Calculated properties

Task: estimate the transition-state theory on optB88-vdW//r²SCAN+rVV10 result for tricarbonyl(cycloheptatriene)molybdenum adsorbed on clean (110) surface of tungsten (1.13 nm² supercell, gas pressure 10 Pa) (remark: not checked against measurements; the adsorbed molecule has a nearly broken bond).
Answer: log10 of the equilibrium fractional coverage by the intact molecule, ignoring reactions (250 °C) 0.0

Q: What does transition-state theory on optB88-vdW//r²SCAN+rVV10 give for (cyclopentadienyl)tris(dimethylamido)hafnium adsorbed on a full inhibitor layer of ethanol (bound by EtOH + OH* → C2H5O* + H2O; 5.9 per nm²) on amorphous HfO2 surface with an OH density of 6.7 nm⁻² (1.19 nm² supercell, gas pressure 10 Pa) (remark: not checked against measurements; one patch of a glass that a learned potential made; with estimated vibrations)?
A: The log10 of the equilibrium fractional coverage by the intact molecule, ignoring reactions (250 °C) is -5.9.

Q: What does transition-state theory on rev-vdW-DF2//r²SCAN+rVV10 give for dimethylbis(methylcyclopentadienyl)hafnium adsorbed on a full inhibitor layer of acetic acid (bound by AcOH + NH2* → C2H3O2* + NH3; 4.3 per nm²) on amorphous Si3N4 with 4.3 NH2 and 4.3 NH per 100 Å² of surface (1.16 nm² supercell, gas pressure 10 Pa) (remark: not checked against measurements; one patch of a glass that a learned potential made; the slab has a lower form; with estimated vibrations)?
A: The log10 of the equilibrium fractional coverage by the intact molecule, ignoring reactions (250 °C) is -7.3.

Q: What does transition-state theory on r²SCAN+rVV10 give for (cyclopentadienyl)tris(dimethylamido)hafnium adsorbed on a full inhibitor layer of butanethiol (bound by BuSH → C4H9S* + ½ H2; 6.1 per nm²) on clean (111) surface of copper (1.48 nm² supercell, gas pressure 10 Pa) (remark: not checked against measurements; with estimated vibrations)?
A: The log10 of the equilibrium fractional coverage by the intact molecule, ignoring reactions (250 °C) is -11.5.

Q: What does transition-state theory on optB88-vdW//r²SCAN+rVV10 give for tricarbonyl(trimethylenemethane)ruthenium adsorbed on a full inhibitor layer of HCOOH (bound by HCOOH → CHO2* + ½ H2; 7.6 per nm²) on bare Ru(0001) (1.57 nm² cell, gas at 10 Pa) (remark: not checked against measurements; with estimated vibrations)?
A: The log10 of the equilibrium fractional coverage by the intact molecule, ignoring reactions (250 °C) is -7.9.

Q: What does transition-state theory on optB88-vdW//r²SCAN+rVV10 give for MoO2Cl2 adsorbed on a full inhibitor layer of HCOOH (bound by HCOOH + OH* → CHO2* + H2O; 4.5 per nm²) on amorphous Al2O3 surface with an OH density of 7.2 nm⁻² (1.11 nm² supercell, gas pressure 10 Pa) (remark: not checked against measurements; one patch of a glass that a learned potential made; the slab has a lower form; with estimated vibrations)?
A: The log10 of the equilibrium fractional coverage by the intact molecule, ignoring reactions (400 °C) is -5.9.

Task: estimate the transition-state theory on rev-vdW-DF2//r²SCAN+rVV10 result for 1,2,4-triazole adsorbed on clean (110) surface of molybdenum (1.12 nm² supercell, gas pressure 10 Pa) (remark: this method missed its lab check on desorption).
Answer: log10 of the equilibrium fractional coverage by the intact molecule, ignoring reactions (250 °C) 0.0

Task: estimate the transition-state theory on rev-vdW-DF2//r²SCAN+rVV10 result for bis(cyclopentadienyl)ruthenium adsorbed on methylated amorphous SiO2 (a model of SiOCH), with 2.8 Si-CH3 and 1.4 OH per nm² (1.45 nm² cell, gas at 10 Pa) (remark: not checked against measurements; one patch of a glass that a learned potential made; the slab may have a lower form).
Answer: log10 of the equilibrium fractional coverage by the intact molecule, ignoring reactions (250 °C) -7.2

Q: What does transition-state theory on r²SCAN+rVV10 give for tetrakis(dimethylamido)molybdenum adsorbed on a full inhibitor layer of acetic acid (bound by AcOH → C2H3O2* + ½ H2; 5.6 per nm²) on clean (100) surface of TiN (1.78 nm² supercell, gas pressure 10 Pa) (remark: not checked against measurements; its electronic state is in doubt; with estimated vibrations)?
A: The log10 of the equilibrium fractional coverage by the intact molecule, ignoring reactions (250 °C) is -10.4.